Simulation summary

crystal  symmetry  system  functional  result
C$_{2}$GeSi$_{2}$Sn  P3m1, no. 156  neutral Sn vacancy (VSn), calculated in a cell of 24 atoms  LDA  density of states within about 0.4 eV of the Fermi level 0.249 states/eV per atom
As$_{4}$Ga$_{5}$Sb(010) surface  Cm, no. 8  thickness t = 6.1 Å  PBEsol  ionization energy 4.9 eV